Relaxed structures from a DFT study of these cases:
- an N vacancy with added H near the interface of Al2O3 on Al0.25Ga0.75N(0001)
- an N vacancy near the interface of Al2O3 on Al0.25Ga0.75N(0001)

They can include metastable forms and reference structures, such as a clean host or a free molecule. Learned potentials proposed many of the starting structures, and made any amorphous part.

A periodic cell (Al71Ga56H5N74O79, charge -2), relaxed in r2SCAN:
285
Lattice="11.4785 0 0 -0.4415 11.47 0 -0.3357 -0.4538 23.5157" pbc="T T T"
N 3.494 0.889 0.001
N 5.582 3.179 0.02
N 0.799 10.094 0.043
N 8.727 2.401 0.135
N 2.529 4.002 0.11
N 10.953 4.801 0.093
N 7.848 5.498 0.052
N 0.36 1.684 0.175
N 4.718 6.294 0.175
N 6.927 8.595 0.167
N 3.953 9.335 0.234
N 6.542 0.165 0.294
N 1.742 7.083 0.257
N 10.046 7.846 0.311
N 9.113 10.922 0.31
Al 5.18 1.458 0.713
Ga 2.185 2.18 0.715
Ga 10.482 3.01 0.734
Ga 7.354 3.721 0.678
Ga 4.326 4.468 0.749
Ga 2.568 10.624 0.746
Ga 1.223 5.257 0.795
Ga 9.578 6.001 0.802
Ga 6.542 6.764 0.768
Al 3.495 7.574 0.827
Ga 0.361 8.352 0.838
Al 5.671 9.836 0.843
Ga 10.957 11.341 0.79
Al 8.289 0.721 0.868
Ga 8.672 9.091 0.89
N 5.186 1.381 2.647
N 8.255 0.674 2.739
N 2.165 2.16 2.679
N 10.529 2.963 2.682
N 7.409 3.717 2.666
N 4.327 4.48 2.701
N 1.251 5.297 2.742
N 9.624 6.004 2.749
N 6.534 6.785 2.718
N 3.41 7.545 2.71
N 5.677 9.879 2.721
N 2.564 10.657 2.697
N 10.961 11.361 2.724
N 0.408 8.295 2.773
N 8.739 9.078 2.799
Al 6.518 0.168 3.325
Al 3.457 0.92 3.323
Ga 0.379 1.687 3.344
Ga 8.748 2.468 3.342
Ga 5.649 3.182 3.31
Ga 2.563 3.966 3.337
Ga 4.763 6.267 3.349
Ga 3.884 9.35 3.332
Ga 10.965 4.737 3.376
Ga 7.844 5.488 3.354
Al 1.698 7.035 3.37
Ga 10.086 7.795 3.379
Ga 6.965 8.564 3.397
Ga 0.823 10.105 3.385
Ga 9.181 10.879 3.382
N 6.553 0.143 5.208
N 3.428 0.874 5.219
N 0.334 1.701 5.286
N 8.806 2.461 5.288
N 5.664 3.189 5.253
N 2.569 3.959 5.275
N 10.954 4.689 5.328
N 7.835 5.515 5.3
N 4.818 6.283 5.298
N 1.688 7.017 5.263
N 10.065 7.815 5.323
N 7.019 8.526 5.336
N 3.869 9.359 5.266
N 0.854 10.107 5.318
N 9.206 10.809 5.322
Ga 8.317 0.655 5.901
Ga 5.2 1.393 5.894
Al 10.531 2.936 5.937
Ga 7.426 3.701 5.923
Ga 4.343 4.468 5.904
Ga 9.628 6.003 5.923
Al 6.553 6.773 5.908
Ga 3.457 7.559 5.916
Ga 0.38 8.316 5.946
Al 8.762 9.059 5.923
Ga 5.659 9.836 5.904
Al 2.587 10.612 5.918
Ga -0.053 -0.101 5.957
Ga 2.13 2.164 5.953
Ga 1.255 5.231 5.956
N 8.358 0.673 7.833
N 5.227 1.377 7.799
N 10.524 2.887 7.835
N 4.298 4.434 7.84
N 6.563 6.754 7.786
N 8.789 9.061 7.811
N 5.629 9.812 7.834
N 2.623 10.541 7.776
N -0.004 -0.074 7.904
N 2.076 2.212 7.883
N 7.453 3.655 7.868
N 1.287 5.205 7.927
N 9.642 5.987 7.861
N 3.476 7.575 7.856
N 0.385 8.306 7.89
Al 8.781 2.412 8.441
Ga 4.786 6.24 8.422
Ga 6.998 8.563 8.438
Ga 6.574 0.139 8.467
Al 0.377 1.675 8.53
Ga 5.634 3.127 8.48
Al 2.594 3.91 8.494
Ga 10.939 4.693 8.496
Ga 7.862 5.471 8.475
Ga 1.719 7.038 8.507
Ga 10.1 7.77 8.509
Al 3.893 9.341 8.475
Ga 0.902 10.101 8.547
Ga 9.251 10.851 8.48
Ga 3.464 0.867 8.703
N 8.797 2.431 10.318
N 4.789 6.189 10.331
N 6.681 0.053 10.367
N 5.577 3.087 10.416
N 2.644 3.936 10.422
N 7.833 5.448 10.424
N 6.998 8.583 10.367
N 3.918 9.338 10.37
N 9.318 10.821 10.414
N 0.254 1.696 10.469
N 10.899 4.685 10.463
N 1.727 7.027 10.473
N 10.124 7.736 10.459
N 0.988 10.092 10.518
Ga 7.374 3.6 10.883
Ga 1.251 5.212 10.892
Ga 8.377 0.618 11.021
Al 10.444 2.936 11.03
Al 4.414 4.448 11.002
Ga 6.521 6.771 10.972
Ga 3.541 7.535 11.008
Ga 8.79 9.07 10.975
Al 5.671 9.838 10.959
Ga 5.041 1.095 11.104
Ga 0.414 8.3 11.134
Ga 0.023 -0.18 11.154
Ga 1.972 2.257 11.179
Ga 9.56 5.981 11.163
Al 2.744 10.7 11.2
H 2.626 0.928 11.661
H 8.501 0.686 12.557
O 7.365 3.317 12.744
O 4.851 4.8 12.719
O 1.096 5.142 12.722
O 6.612 7.241 12.745
O 5.438 9.735 12.707
O 3.846 7.324 12.823
O 9.061 8.969 12.818
O 10.38 3.058 12.864
O 4.572 2.221 13.018
O 9.035 6.112 13.01
O -0.242 10.784 12.986
O 1.738 2.672 13.086
O 0.224 7.975 13.06
O 2.575 10.63 13.058
Al 5.726 3.424 13.539
Al 8.157 7.645 13.542
Al 8.785 2.86 13.721
Al 0.424 3.741 13.716
Al 5.288 8.152 13.683
Al 4.268 10.666 13.691
Al 0.81 6.488 13.806
Al 3.944 5.843 13.925
Al 10.571 9.278 13.904
Al 3.186 2.431 14.072
Al 1.602 -0.253 14.197
O 8.622 1.322 14.64
O -0.375 5.395 14.632
O 2.324 6.26 14.727
O 5.485 0.377 14.769
Al 9.304 5.712 14.803
O 6.964 8.516 14.754
O 4.286 9.275 14.83
O 3.899 3.988 14.871
O 0.374 0.841 15.046
O 5.078 6.717 14.966
O 9.58 7.597 15.01
O 2.972 0.928 15.062
O 6.527 2.978 15.11
O 8.976 3.955 15.052
O 9.44 10.215 15.1
O 0.724 9.735 15.162
Al 10.114 0.47 15.255
Al 6.961 1.11 15.395
O 0.795 3.417 15.451
O 7.517 5.86 15.549
Al 7.972 9.541 15.82
Al 6.484 7.231 16.015
Al 7.444 4.156 16.181
Al 4.426 0.806 16.275
Al -0.144 4.772 16.379
O 7.225 11.012 16.377
Al 0.518 1.948 16.529
Al 2.286 6.415 16.479
Al 4.012 9.056 16.506
Al 4.311 4.02 16.594
O 10.272 1.289 16.791
O 9.718 5.703 16.846
O 2.476 8.16 16.767
Al 0.968 9.194 16.792
Al 9.629 7.497 16.902
O 6.092 1.341 17.001
O 0.689 6.16 16.994
O 7.972 8.2 17.003
O 3.82 2.388 17.09
O 5.283 7.978 17.223
O 3.893 10.696 17.247
O 5.902 4.51 17.265
O 10.793 8.804 17.312
O 3.237 5.228 17.378
O -0.267 3.422 17.576
O 8.44 3.714 17.671
Al 7.119 0.301 17.888
O 1.487 1.366 17.984
Al 9.568 2.4 17.95
O 1.557 9.862 18.389
O 8.437 1.112 18.637
Al 9.056 5.261 18.561
Al 3.26 2.281 18.766
O 9.712 7.145 18.881
Al 5.044 7.609 18.937
Al 10.25 9.22 18.982
Al 1.492 -0.034 19.105
Al 5.873 4.578 19.083
O 5.862 10.716 19.052
O 2.085 3.617 19.211
O 8.656 10.04 19.211
Al 4.04 10.601 19.16
O -0.658 10.945 19.182
Al 0.252 3.361 19.334
Al 2.901 5.256 19.265
O 3.724 8.759 19.266
O 3.383 0.575 19.442
O 4.637 5.954 19.372
O 1.678 6.598 19.402
Al 9.804 0.398 19.545
O 10.508 2.072 19.49
O 4.774 3.212 19.532
O 10.62 4.855 19.519
Al 1.931 8.402 19.524
O 7.52 5.144 19.588
Al -0.188 6.594 19.679
Al 7.073 9.626 19.701
O 6.483 8.025 19.792
O 0.109 8.459 19.952
O 1.565 -0.306 21.016
O 6.705 2.001 21.203
O 0.532 3.516 21.213
O 3.02 5.05 21.183
O 3.967 10.561 21.167
O 9.267 0.53 21.279
O 2.039 8.626 21.342
O 3.398 2.217 21.433
Al 5.216 2.855 21.415
O 5.788 4.681 21.411
Al 3.174 0.397 21.542
O 8.923 3.774 21.465
Al 7.585 5.055 21.517
O 10.823 6.306 21.453
O 7.202 9.696 21.477
O 8.012 6.856 21.595
O 4.814 7.582 21.59
O 9.998 9.207 21.603
Al 0.461 9.54 21.616
Al 2.225 3.558 21.747
Al 10.584 4.478 21.688
Al 6.616 8.004 21.739
Al 8.324 2.045 21.757
Al 4.462 5.829 21.817
Al 3.666 8.951 21.884
Al 9.624 7.467 22.003
Al 8.722 10.399 22.009
H 0.023 1.208 22.669
H 6.236 -0.305 22.784
H 1.367 6.647 22.752

A periodic cell (Al71Ga56H5N74O79, charge -1, net moment 1 μB), relaxed in r2SCAN:
285
Lattice="11.4785 0 0 -0.4415 11.47 0 -0.3357 -0.4538 23.5157" pbc="T T T"
N 3.489 0.892 0.006
N 5.575 3.185 0.029
N 8.723 2.405 0.14
N 2.524 4.006 0.112
N 10.947 4.802 0.102
N 7.842 5.503 0.057
N 0.795 10.096 0.052
N 0.355 1.687 0.185
N 4.708 6.299 0.192
N 6.919 8.599 0.174
N 3.945 9.337 0.243
N 6.536 0.17 0.303
N 1.734 7.088 0.27
N 10.039 7.85 0.318
N 9.111 10.926 0.318
Al 5.174 1.464 0.717
Ga 2.18 2.185 0.716
Ga 10.477 3.013 0.74
Ga 7.349 3.727 0.678
Ga 4.318 4.472 0.756
Ga 1.218 5.261 0.799
Ga 9.571 6.006 0.804
Ga 6.536 6.769 0.772
Al 3.486 7.581 0.839
Ga 0.353 8.358 0.847
Al 5.664 9.842 0.849
Ga 2.562 10.629 0.752
Ga 10.954 11.345 0.799
Al 8.284 0.726 0.87
Ga 8.665 9.096 0.894
N 8.25 0.687 2.744
N 5.179 1.397 2.656
N 2.159 2.173 2.687
N 10.525 2.974 2.693
N 7.406 3.733 2.67
N 4.317 4.497 2.712
N 6.526 6.802 2.725
N 3.401 7.565 2.725
N 5.665 9.893 2.732
N 2.556 10.673 2.708
N 10.957 11.375 2.74
N 1.244 5.309 2.75
N 9.618 6.019 2.756
N 0.4 8.312 2.786
N 8.73 9.094 2.807
Al 6.513 0.184 3.324
Al 3.45 0.936 3.325
Ga 8.743 2.481 3.343
Ga 5.645 3.203 3.302
Ga 2.553 3.978 3.341
Ga 4.755 6.287 3.349
Ga 3.873 9.37 3.345
Ga 0.375 1.702 3.352
Ga 10.957 4.751 3.377
Ga 7.838 5.507 3.352
Al 1.688 7.049 3.374
Ga 10.077 7.811 3.382
Ga 6.957 8.582 3.4
Ga 0.818 10.121 3.397
Ga 9.173 10.894 3.386
N 6.548 0.17 5.213
N 3.425 0.9 5.232
N 5.663 3.227 5.249
N 0.335 1.723 5.307
N 8.803 2.481 5.295
N 2.557 3.974 5.289
N 10.943 4.709 5.333
N 7.828 5.548 5.301
N 4.807 6.317 5.302
N 1.677 7.038 5.27
N 10.054 7.842 5.33
N 7.006 8.559 5.345
N 3.851 9.392 5.292
N 0.851 10.132 5.341
N 9.196 10.836 5.332
Ga 8.31 0.681 5.908
Ga 5.205 1.433 5.863
Al 10.525 2.959 5.942
Ga 7.431 3.734 5.908
Ga 4.333 4.504 5.888
Ga 9.622 6.029 5.92
Al 6.544 6.805 5.905
Ga 3.442 7.586 5.917
Ga 0.368 8.335 5.947
Al 8.751 9.087 5.928
Ga 5.648 9.867 5.908
Al 2.576 10.65 5.937
Ga -0.067 -0.081 5.964
Ga 2.128 2.183 5.961
Ga 1.241 5.253 5.954
N 5.241 1.453 7.775
N 10.527 2.906 7.845
N 4.287 4.486 7.824
N 6.551 6.8 7.789
N 8.772 9.095 7.82
N 5.605 9.864 7.848
N 2.607 10.63 7.834
N -0.025 -0.054 7.917
N 8.337 0.705 7.853
N 2.099 2.212 7.928
N 7.467 3.703 7.856
N 1.274 5.222 7.925
N 9.64 6.018 7.86
N 3.45 7.624 7.864
N 0.376 8.331 7.896
Al 8.776 2.447 8.45
Ga 5.654 3.221 8.429
Ga 4.773 6.29 8.41
Ga 6.979 8.611 8.44
Ga 6.551 0.189 8.464
Al 0.363 1.688 8.546
Al 2.591 3.951 8.496
Ga 10.928 4.718 8.503
Ga 7.86 5.519 8.467
Ga 1.699 7.051 8.513
Ga 10.082 7.8 8.509
Al 3.873 9.384 8.481
Ga 9.228 10.882 8.496
Ga 3.514 0.951 8.619
Ga 0.862 10.118 8.556
N 8.783 2.468 10.33
N 4.774 6.252 10.324
N 6.538 0.176 10.392
N 5.593 3.221 10.363
N 2.648 3.951 10.402
N 7.82 5.513 10.413
N 6.949 8.67 10.372
N 3.858 9.391 10.374
N 9.247 10.868 10.438
N 0.27 1.687 10.477
N 10.883 4.698 10.47
N 1.7 7.022 10.485
N 10.081 7.762 10.457
N 0.911 10.076 10.529
Ga 5.011 1.393 10.934
Ga 7.388 3.68 10.903
Ga 1.247 5.18 10.894
Ga 8.301 0.676 11.033
Al 10.455 2.937 11.039
Al 4.38 4.522 10.978
Ga 6.507 6.839 10.955
Ga 3.509 7.569 10.978
Ga 8.754 9.104 10.995
Al 5.61 9.912 10.974
Ga 2.102 2.115 11.112
Ga 0.363 8.268 11.148
Ga -0.036 -0.166 11.188
Ga 9.548 6.001 11.166
Al 2.609 10.576 11.261
H 4.453 0.038 11.738
H 8.351 0.702 12.57
O 7.328 3.367 12.746
O 4.763 4.798 12.72
O 1.126 5.042 12.725
O 6.604 7.279 12.731
O 5.402 9.809 12.723
O 4.64 2.137 12.827
O 3.858 7.434 12.79
O 9.052 8.957 12.825
O 10.379 3.008 12.868
O 1.789 2.509 13.042
O 9.019 6.102 13.007
O -0.281 10.75 13.004
O 0.22 7.911 13.057
O 2.497 10.614 13.067
Al 8.154 7.631 13.549
Al 5.666 3.416 13.584
Al 8.749 2.855 13.73
Al 0.47 3.618 13.687
Al 5.323 8.224 13.688
Al 4.203 10.677 13.745
Al 3.96 5.978 13.827
Al 0.813 6.41 13.791
Al 10.555 9.22 13.942
Al 3.26 2.263 13.985
Al 1.111 11.173 14.221
O 8.641 1.292 14.622
O -0.377 5.369 14.617
O 2.37 6.191 14.677
O 5.483 0.402 14.756
O 4.075 3.68 14.834
Al 9.316 5.697 14.798
O 6.958 8.523 14.753
O 5.084 6.736 14.932
O 4.275 9.285 14.85
O 3.015 0.811 15.025
O 9.582 7.594 14.999
O 0.384 0.811 15.072
O 6.613 2.93 15.079
O 8.998 3.944 15.055
O 9.437 10.196 15.12
O 0.695 9.672 15.157
Al 10.117 0.451 15.261
Al 6.981 1.091 15.394
O 0.81 3.376 15.428
O 7.514 5.845 15.532
Al 7.968 9.534 15.836
Al 6.488 7.219 16.012
Al 7.464 4.134 16.173
Al 4.439 0.775 16.303
Al -0.136 4.749 16.352
Al 2.321 6.371 16.439
O 7.214 11.002 16.382
Al 0.516 1.934 16.548
Al 4.012 9.038 16.529
Al 4.324 3.911 16.578
O 2.488 8.122 16.739
O 10.266 1.282 16.79
O 9.727 5.694 16.835
Al 0.962 9.134 16.79
O 0.714 6.145 16.925
Al 9.625 7.48 16.905
O 6.097 1.333 16.998
O 7.964 8.173 16.993
O 3.796 2.312 17.122
O 5.907 4.449 17.235
O 5.286 7.952 17.218
O 3.247 5.151 17.316
O 10.784 8.78 17.317
O 3.905 10.674 17.265
O -0.251 3.412 17.566
O 8.449 3.708 17.669
Al 7.116 0.296 17.898
O 1.475 1.341 17.998
Al 9.568 2.39 17.953
O 1.55 9.826 18.377
O 8.437 1.105 18.641
Al 9.057 5.252 18.559
Al 3.254 2.254 18.799
O 9.704 7.125 18.881
Al 5.046 7.592 18.937
Al 10.246 9.205 18.988
Al 1.49 -0.067 19.105
Al 5.872 4.557 19.053
O 5.863 10.712 19.064
O 2.084 3.601 19.213
Al 2.904 5.233 19.244
O 8.652 10.027 19.204
Al 4.046 10.582 19.182
O -0.661 10.926 19.189
Al 0.251 3.353 19.334
O 4.633 5.931 19.323
O 3.722 8.74 19.26
O 1.673 6.575 19.373
Al 9.806 0.389 19.548
O 3.377 0.545 19.458
O 10.509 2.064 19.487
O 4.775 3.199 19.53
O 10.622 4.844 19.511
Al 1.928 8.378 19.527
O 7.51 5.134 19.578
Al -0.195 6.579 19.688
Al 7.073 9.62 19.711
O 6.477 8.02 19.797
O 0.105 8.437 19.957
O 1.563 -0.329 21.019
O 6.699 1.997 21.212
O 0.527 3.512 21.216
O 3.022 5.045 21.174
O 3.965 10.542 21.177
O 9.265 0.526 21.281
O 2.035 8.601 21.345
O 3.391 2.21 21.426
Al 5.212 2.856 21.415
O 5.778 4.682 21.42
Al 3.169 0.386 21.542
O 8.916 3.772 21.467
Al 7.575 5.053 21.511
O 10.813 6.295 21.458
O 7.204 9.689 21.485
O 8.006 6.851 21.596
O 4.808 7.568 21.591
O 9.997 9.201 21.608
Al 0.457 9.526 21.622
Al 2.221 3.557 21.746
Al 10.578 4.47 21.698
Al 6.61 7.999 21.744
Al 8.32 2.042 21.759
Al 4.453 5.82 21.838
Al 3.659 8.935 21.894
Al 9.617 7.462 22.008
Al 8.723 10.397 22.016
H 0.016 1.211 22.679
H 6.23 -0.302 22.793
H 1.362 6.656 22.765

A periodic cell (Al71Ga56H5N74O79, charge +3, net moment 1 μB), relaxed in r2SCAN:
285
Lattice="11.4785 0 0 -0.4415 11.47 0 -0.3357 -0.4538 23.5157" pbc="T T T"
N 3.499 0.889 0.031
N 2.532 3.995 0.128
N 10.936 4.785 0.105
N 7.835 5.489 0.074
N 0.796 10.089 0.063
N 0.363 1.677 0.205
N 8.722 2.391 0.176
N 4.704 6.287 0.21
N 6.918 8.579 0.189
N 6.534 0.143 0.343
N 1.728 7.075 0.273
N 10.032 7.843 0.324
N 3.944 9.328 0.254
N 9.11 10.919 0.338
N 5.608 3.158 0.474
Ga 2.182 2.173 0.74
Al 5.156 1.355 0.823
Ga 10.485 2.996 0.751
Ga 7.442 3.74 0.77
Ga 4.267 4.517 0.826
Ga 1.201 5.253 0.796
Ga 9.572 6.005 0.806
Ga 6.538 6.759 0.791
Al 3.474 7.577 0.843
Ga 0.346 8.347 0.845
Ga 2.553 10.612 0.759
Ga 10.951 11.332 0.807
Al 8.282 0.708 0.9
Ga 8.662 9.087 0.902
Al 5.665 9.812 0.867
N 5.163 1.36 2.744
N 2.152 2.16 2.721
N 10.513 2.961 2.709
N 7.415 3.722 2.744
N 6.519 6.787 2.747
N 3.391 7.551 2.734
N 2.545 10.66 2.733
N 8.238 0.673 2.778
N 4.304 4.491 2.769
N 1.23 5.296 2.753
N 9.608 6.006 2.764
N 0.388 8.296 2.79
N 8.72 9.082 2.821
N 5.657 9.876 2.756
N 10.943 11.363 2.754
Ga 0.354 1.686 3.347
Ga 5.641 3.189 3.328
Ga 2.528 3.974 3.348
Ga 3.866 9.351 3.341
Al 6.515 0.153 3.361
Al 3.425 0.914 3.362
Ga 8.747 2.456 3.377
Ga 10.942 4.739 3.378
Ga 7.837 5.51 3.378
Ga 4.75 6.292 3.366
Al 1.674 7.036 3.369
Ga 10.065 7.799 3.378
Ga 6.952 8.568 3.409
Ga 0.796 10.1 3.386
Ga 9.163 10.877 3.394
N 6.532 0.156 5.26
N 3.4 0.884 5.305
N 0.301 1.71 5.316
N 8.785 2.461 5.336
N 5.65 3.214 5.289
N 2.539 3.978 5.304
N 10.925 4.693 5.345
N 7.813 5.539 5.328
N 4.795 6.308 5.323
N 1.661 7.026 5.273
N 10.03 7.827 5.334
N 3.841 9.369 5.302
N 0.816 10.111 5.342
N 6.988 8.552 5.364
N 9.173 10.827 5.353
Ga 8.296 0.665 5.934
Ga 5.212 1.429 5.854
Ga 2.066 2.209 5.895
Ga 7.426 3.73 5.919
Ga 4.32 4.503 5.885
Ga 1.212 5.253 5.948
Ga 9.608 6.018 5.919
Al 6.533 6.8 5.913
Ga 3.423 7.564 5.91
Ga 0.337 8.31 5.926
Al 8.734 9.074 5.929
Ga 5.633 9.846 5.915
Al 2.539 10.586 5.888
Ga 11.384 -0.096 5.956
Al 10.502 2.951 5.955
N 5.186 1.448 7.845
N 4.274 4.486 7.832
N 6.538 6.803 7.802
N 8.753 9.09 7.83
N 2.561 10.584 7.831
N -0.055 -0.061 7.926
N 8.284 0.692 7.901
N 2.056 2.226 7.931
N 10.508 2.889 7.873
N 7.448 3.69 7.88
N 1.253 5.213 7.931
N 9.623 6 7.864
N 3.43 7.613 7.87
N 0.346 8.304 7.883
N 5.579 9.865 7.872
Ga 3.405 0.927 8.129
Ga 5.641 3.249 8.425
Ga 4.766 6.294 8.398
Ga 6.967 8.609 8.442
Ga 6.508 0.17 8.489
Al 0.326 1.671 8.546
Al 8.755 2.435 8.466
Al 2.581 3.977 8.475
Ga 10.907 4.711 8.504
Ga 7.847 5.521 8.462
Ga 1.675 7.042 8.493
Ga 10.051 7.781 8.497
Al 3.864 9.354 8.463
Ga 0.783 10.075 8.525
Ga 9.194 10.869 8.503
N 4.785 6.262 10.32
N 8.784 2.445 10.357
N 5.612 3.276 10.366
N 2.666 3.978 10.391
N 7.814 5.536 10.413
N 10.041 7.746 10.444
N 6.932 8.704 10.377
N 3.851 9.386 10.367
N 6.415 0.195 10.46
N 0.334 1.661 10.505
N 10.878 4.685 10.479
N 1.691 7.024 10.472
N 0.824 10.018 10.496
N 9.216 10.878 10.455
H 3.339 1.138 10.661
Ga 7.436 3.728 10.912
Ga 1.223 5.207 10.89
Al 4.397 4.565 10.99
Ga 6.513 6.865 10.964
Ga 3.505 7.524 10.966
Ga 8.74 9.098 11.014
Al 5.591 9.891 11.01
Ga 8.296 0.67 11.079
Ga 5.295 1.576 11.109
Ga 2.025 2.325 11.125
Al 10.461 2.926 11.055
Ga 0.293 8.198 11.146
Ga -0.07 -0.198 11.218
Ga 9.537 6 11.179
Al 2.477 10.238 11.235
H 8.222 0.629 12.608
O 7.326 3.335 12.73
O 4.761 4.775 12.738
O 1.191 4.997 12.715
O 6.591 7.352 12.723
O 5.312 9.921 12.736
O 4.715 2.022 12.829
O 3.865 7.488 12.77
O 9.073 8.948 12.826
O 10.406 2.976 12.869
O 2.594 10.782 12.874
O 1.86 2.432 13.004
O 9.01 6.107 13
O 0.25 7.871 13.04
O -0.233 10.717 12.999
Al 5.694 3.405 13.634
Al 8.149 7.638 13.566
Al 8.757 2.851 13.75
Al 0.476 3.619 13.702
Al 5.322 8.307 13.71
Al 4 6.041 13.801
Al 0.861 6.379 13.79
Al 4.157 10.76 13.858
Al 3.303 2.17 14.004
Al 10.565 9.163 13.979
Al 1.114 11.153 14.221
O 8.696 1.278 14.604
O -0.341 5.318 14.57
O 2.424 6.173 14.654
O 5.567 0.426 14.806
O 4.151 3.548 14.804
Al 9.359 5.713 14.784
O 6.967 8.578 14.751
O 3.12 0.637 14.936
O 5.108 6.788 14.913
O 4.231 9.321 14.87
O 9.045 3.959 15.04
O 9.652 7.605 14.976
O 0.431 0.8 15.085
O 6.707 2.924 15.068
O 0.748 9.636 15.126
O 9.473 10.192 15.123
Al 10.153 0.443 15.277
Al 7.066 1.101 15.442
O 0.874 3.351 15.414
O 7.552 5.883 15.46
Al 7.998 9.556 15.856
Al 6.521 7.241 16.007
Al 7.525 4.17 16.139
Al 4.549 0.748 16.344
Al -0.109 4.752 16.342
Al 2.361 6.37 16.423
O 7.278 11.034 16.421
Al 4.345 3.881 16.548
Al 0.52 1.941 16.557
Al 4.031 9.042 16.565
O 2.519 8.114 16.748
O 10.283 1.298 16.793
O 9.753 5.696 16.802
O 0.731 6.181 16.838
Al 0.988 9.118 16.79
Al 9.668 7.482 16.907
O 6.154 1.363 17.039
O 3.785 2.263 17.021
O 7.998 8.16 16.965
O 5.931 4.505 17.113
O 5.321 7.966 17.217
O 3.252 5.105 17.276
O 10.802 8.803 17.315
O 3.95 10.68 17.299
O -0.209 3.422 17.559
O 8.469 3.728 17.656
Al 7.159 0.308 17.944
O 1.515 1.313 17.979
Al 9.587 2.406 17.968
O 1.568 9.825 18.376
Al 3.105 2.184 18.634
Al 9.071 5.271 18.555
O 8.457 1.149 18.688
Al 5.897 4.64 18.901
O 9.72 7.113 18.859
Al 5.065 7.613 18.941
Al 10.26 9.224 18.991
Al 1.504 -0.09 19.135
O 5.888 10.735 19.101
O 2.094 3.579 19.192
Al 2.921 5.22 19.222
O 8.66 10.045 19.202
Al 4.071 10.591 19.22
O -0.646 10.938 19.218
O 4.802 3.246 19.315
O 4.647 5.942 19.266
O 1.675 6.56 19.345
O 3.737 8.749 19.265
Al 0.26 3.38 19.352
O 3.397 0.58 19.476
O 10.556 2.068 19.485
O 10.619 4.842 19.513
Al 1.941 8.367 19.527
Al 9.823 0.408 19.582
O 7.494 5.139 19.556
Al -0.191 6.582 19.706
Al 7.091 9.626 19.737
O 6.492 8.026 19.807
O 0.111 8.435 19.956
O 1.601 -0.321 21.037
Al 5.188 2.89 21.009
O 3.046 5.033 21.143
O 0.555 3.533 21.224
O 3.981 10.54 21.188
O 9.238 0.537 21.302
O 2.042 8.592 21.345
O 6.598 1.988 21.366
O 5.746 4.613 21.444
O 3.527 2.258 21.481
O 8.888 3.747 21.463
Al 7.553 5.031 21.511
O 10.802 6.285 21.463
O 7.215 9.677 21.509
Al 3.215 0.399 21.561
O 7.995 6.822 21.606
O 4.812 7.542 21.597
O 10.002 9.199 21.615
Al 0.468 9.524 21.629
Al 10.568 4.456 21.699
Al 8.278 2.033 21.801
Al 2.252 3.564 21.761
Al 6.613 7.987 21.753
Al 4.454 5.8 21.859
Al 3.666 8.922 21.897
Al 9.608 7.456 22.011
Al 8.728 10.396 22.035
H 0.029 1.203 22.698
H 6.207 -0.311 22.832
H 1.354 6.648 22.768
